Computed values

Calculations on cubic BaFeO3 in Pm-3m with r2SCAN meta-GGA yield a magnitude of the spin polarisation of the Fermi-level density of states of 98 %.